Computed values

We ran B3LYP on Be3CdS2Te2 (R3m) (on the lattice of Be3ZnS2Te2) and found that its computed smallest direct gap is 2.825 eV.
We ran r²SCAN on Ge2Sb2Se5 (Cm) (-0.8% biaxial strain in the (010) plane) and found that its volume is 26.2 Å³/atom.
We ran SevenNet-0+D3(BJ) (machine-learned potential) on ZrCuTeO₆ (P4₂nm) and found that its elastic constant C11 is 189.2 GPa, its elastic constant C12 is 127.0 GPa, its elastic constant C13 is 137.5 GPa, its elastic constant C33 is 277.8 GPa and its elastic constant C44 is -7.44 GPa.
When Ti₃SrBa₂O₉ (P4mm) (-0.8% biaxial strain in the (001) plane) is calculated with rigid-ion Morse (force field) (remark: doubtful), the volume is 12.5 Å³/atom.
When Ga₃MnSr₂As₄ (P2/m) is calculated with GGA-PBE, the magnetic moment is 0.40 μB/atom.
We ran GGA-PBEsol on a sheet of Hf2Se3S and found that its electron affinity is 5.12 eV.
We ran GGA-PBE on MgBrI (P3m1) (+0.8% uniaxial strain along [11-20]) and found that its computed smallest direct gap is 3.197 eV.
We ran PBE+D3(BJ) on ordered ReS₁.₅Se₀.₅ (R3m) (on the lattice of W2S3Se) and found that its magnetic moment is 0.06 μB/atom.
We ran PET-OMAD-S+D3(BJ) (machine-learned potential) on PtSnS₄ (P2/m) (-1% biaxial strain in the (001) plane) and found that its volume is 18.3 Å³/atom.
When GaAlN2 (P3m1) (-1.5% biaxial strain in the (0001) plane) is calculated with GGA-PBEsol, the static dielectric constant is 9.2.
When MoTaN (R3m) is calculated with GGA-PBE, the resistivity times mean free path, ρλ (mean over directions) is 9.515 10⁻¹⁶ Ω m², the resistivity times mean free path, ρλ (in the basal plane) is 9.623 10⁻¹⁶ Ω m², the resistivity times mean free path, ρλ (along c) is 9.306 10⁻¹⁶ Ω m², the Poisson's ratio (Hill average) is 0.381, the longitudinal speed of sound in a polycrystal is 5.499 km/s and the transverse speed of sound in a polycrystal is 2.413 km/s.
When ordered Si₀.₂₅Ge₁.₇₅Mo (Pm) is calculated with GGA-PBE, the formation energy is -0.20 eV/atom.
We ran LDA on WAs₂O₇ (P2₁/c) (+0.8% biaxial strain in the (010) plane) and found that its lattice constant a is 7.202 Å, its lattice constant b is 7.285 Å, its lattice constant c is 10.50 Å, its density is 5.413 g/cm³, its mean distance to the nearest neighbour is 1.742 Å and its shortest distance from As to its first shell of neighbours is 1.696 Å.
We ran AM05 on Cd₄S₂SeTe (P3m1) (remark: doubtful: it includes the strain energy of another functional's geometry) and found that its formation energy is -0.50 eV/atom.
We ran GGA-PBEsol on HgCd₂Se₃ (P3m1) and found that its density is 6.430 g/cm³, its mean distance to the nearest neighbour is 2.643 Å, its lattice constant a is 4.323 Å, its lattice constant c is 10.57 Å and its mean distance from the Hg site to its 4 nearest neighbours is 2.655 Å.
When NaRbH₂O₂ (Pm) is calculated with r²SCAN, the computed band gap is 3.16 eV.
When ordered Ti₀.₅Hf₀.₅O₂ (Pnc2) is calculated with GGA-PBEsol, the density is 7.222 g/cm³, the mean distance to the nearest neighbour is 1.910 Å, the lattice constant a is 5.009 Å, the lattice constant b is 4.742 Å, the lattice constant c is 5.621 Å and the mean distance from the Ti site to its 6 nearest neighbours is 1.993 Å. As measured, Ti0.5Hf0.5O2 (Pbcn) has a density of 7.21 g/cm³.
When MoBiCrSb₃ (Pm) (-2.4% uniaxial strain along [100]) is calculated with PW91, the density of states within about 0.2 eV of the Fermi level is 0.421 states/eV per atom, the spin polarisation near the Fermi level is -35.36 % and the largest spin moment on one atom is 3.523 μB.
When Cr₂LaB₆ (Immm) is calculated with LDA (remark: doubtful: it includes the strain energy of another functional's geometry), the formation energy is -0.57 eV/atom.
We ran GGA-PBEsol on LaSi2NbO8 (I-4m2) (remark: doubtful: the k-points may have missed a band edge, or a crossing of bands) and found that its electron effective mass is 3.66 m_e.
When ZnPbTe₂ (R3̄m) is calculated with AM05, the formation energy is -0.22 eV/atom.
We ran r2SCAN+D4 on GaAlCu₂S₄ (I4̄) (remark: without LO-TO splitting) and found that its highest zone-center phonon is 444 cm-1.
We ran GGA-PBEsol on Co₂NiSi (Fm3̄m) and found that its magnetic moment is 0.47 μB/atom.
When Co3NiSi4 (R3) (+3% biaxial strain in the (0001) plane, other dimensions held) is calculated with r²SCAN, the density of states within about 0.2 eV of the Fermi level is 0.402 states/eV per atom.